First-principles data

Task: estimate the DFT-r2SCAN result for SrGaTcO5 (space group C2/c).
Answer: nearest neighbours (Ga–O) 1.83 Å, nearest neighbours (Tc–O) 1.88 Å and nearest neighbours (Sr–O) 2.53 Å

Q: What does r2SCAN+rVV10 give for monoclinic CuC32N8Cl16 (space group No. 12)?
A: The nearest neighbours (C–N) is 1.32 Å, the nearest neighbours (C–C) is 1.39 Å, the nearest neighbours (C–Cl) is 1.70 Å and the nearest neighbours (Cu–N) is 1.95 Å.

Task: estimate the r2SCAN+rVV10 result for monoclinic rubidium calcium thorium sulfide (Rb2CaThS4) (space group No. 10).
Answer: nearest neighbours (Th–S) 2.76 Å, nearest neighbours (Ca–S) 2.87 Å and nearest neighbours (Rb–S) 3.28 Å

Task: estimate the DFT-r2SCAN result for tetragonal nickel gallium germanide (Ni6GaGe) (space group No. 123).
Answer: nearest neighbours (Ni–Ni) 2.49 Å, nearest neighbours (Ni–Ga) 2.50 Å and nearest neighbours (Ni–Ge) 2.50 Å